First-principles data

r²SCAN + SOC run on KAu₂AsS₄ [I222] finished: magnitude of the valence-band spin splitting = 33 meV, k-linear spin-splitting coefficient of the valence band = 0.27 eV Å, spin-splitting energy ΔE (CB) = 2 meV, spin-splitting coefficient αCB = 0.15 eV Å